Compound	Symmetry	Case	measured	Method	Remark	Result
tetragonal tantalum niobium germanide (Ta₂NbGe₂)	No. 127	-	-	SevenNet-0 (machine-learned potential)	without LO-TO splitting	highest zone-center phonon 229 cm-1
ZrZnInAl	Pmmm	Mg substituting for In, 1 in 8	-	WC	doubtful: it includes the strain energy of another functional's geometry	substitution energy 0.01 eV
hexagonal zirconium ruthenium silicide (Zr₂Ru₁₂Si₇)	No. 174	neutral Zr self-interstitial, 42-atom supercell, referenced to the pure elements	-	SOGGA	doubtful: it includes the strain energy of another functional's geometry	formation energy 2.49 eV
rhombohedral Sr-Ir-Rh-Ga compound SrIrRh₂Ga₄	No. 166	(101̄0) surface plane, 4.8 Å thick layer	-	PET-MAD-S 1.6 (machine-learned potential)	doubtful: the cells may differ in a second way, such as a distortion that only some of them made, so their differences needn't come from the stated change	surface energy 1.45 J/m2
B1 lead sulfide	-	-	band gap = 0.41 eV (cubic, 298 K)	HSE06	-	theoretical widest gap near the Fermi level 0.874 eV; theoretical gap between filled and empty levels 0.874 eV
CrPd3Au	C2/c	(001) surface, 9.0 Å film	-	HSEsol	not the ground state	density of states within about 0.2 eV of the Fermi level 0.262 states/eV per atom; spin polarisation near the Fermi level 22.97 %; largest spin moment on one atom 3.856 μB
orthorhombic Ga₃AlP₃As	No. 25	neutral As-on-P antisite defect (site 4 of 6), 32-atom simulation cell	-	HSE06	-	theoretical widest gap near the Fermi level 2.088 eV; theoretical gap between filled and empty levels 2.088 eV
hexagonal lanthanum zinc silicide (LaZnSi)	No. 194	(112̄0) surface plane, 8.3 Å thick layer	-	PBEsol	-	density of states within about 0.2 eV of the Fermi level 0.682 states/eV per atom
FrAgS	Cmcm	(010) surface, 13.7 Å film	-	mTASK	-	ionization potential 3.32 eV
bcc tungsten	-	substitutional Bi, 1/32 substitution	-	HSE06	doubtful	substitution energy 3.70 eV
tetragonal La-Ir-Rh-Ga compound La₂IrRh₃Ga₄	No. 115	neutral Rh vacancy defect (site 3 of 3), 30-atom simulation cell	-	HSE06	-	density of states within about 0.4 eV of the Fermi level 0.451 states/eV per atom
rhombohedral Mo-Pd compound MoPd₄	No. 166	(101̄1) surface plane, 7.1 Å thick layer	-	r²SCAN+D3(BJ)-ATM	-	theoretical band gap 0.00 eV
monoclinic Sc₃Se₂S₂	No. 12	(110) surface plane, 7.0 Å thick layer	-	rev-vdW-DF2	doubtful: it includes the strain energy of another functional's geometry	surface energy 0.96 J/m2
hexagonal tantalum tungsten silicide (TaWSi)	No. 189	-	-	r2SCAN	-	volume 15.3 Å³/atom
Co2FeAl	Fm-3m	Ir substituting for Co, 1 in 16	-	TM	-	density of states within about 0.4 eV of the Fermi level 0.291 states/eV per atom; spin polarisation near the Fermi level 42.01 %; net spin moment of the cell 40 μB; largest spin moment on one atom 2.790 μB
γ-germanium nitride	No. 227	-	bulk modulus = 295 GPa (γ, spinel, equation of state)	PBEsol	-	bulk modulus 235 GPa
tetragonal Au-Cu compound AuCu₈	No. 139	(110) surface plane, 10.9 Å thick layer	-	r2SCAN	-	mean distance to the nearest neighbour 2.506 Å; distance between the film's outermost nuclei 9.149 Å; shortest distance between two atoms 2.479 Å
tetragonal barium calcium telluride (BaCaTe₄)	No. 125	(100) surface plane, 10.3 Å thick layer	-	r²SCAN+D3(BJ)-ATM	-	surface energy 0.53 J/m2
triclinic Pt-Cu compound Pt₇Cu₄	No. 2	(010) surface plane, 13.8 Å thick layer	-	PBEsol	-	density of states within about 0.2 eV of the Fermi level 1.016 states/eV per atom
rhombohedral Mg-Co-Zn compound Mg₂CoZn₃	No. 166	neutral Co vacancy defect, 24-atom supercell, referenced to the pure elements	-	PET-OMat-S (machine-learned potential)	-	formation energy 1.07 eV
rhombohedral Mn-Fe-Ni compound MnFe₂Ni	No. 166	-	-	r2SCAN	doubtful	elastic constant C44 59.92 GPa; Poisson's ratio (Hill average) 0.322; longitudinal speed of sound in a polycrystal 5.516 km/s; transverse speed of sound in a polycrystal 2.827 km/s; elastic Debye temperature 409.3 K
TlCrO2Cl2	Pmm2	-	-	r²SCAN+rVV10	-	lattice constant a 3.392 Å; lattice constant b 3.951 Å; lattice constant c 8.124 Å
tetragonal Mg-La-Al compound Mg₄La₅Al	No. 123	-	-	HSE12s	-	theoretical band gap 0.00 eV
Cd4HgS3Te2	Cm	Sb substituting for Te (site 1 of 2), 1 in 6	-	OFR2	doubtful: it includes the strain energy of another functional's geometry	substitution energy 1.45 eV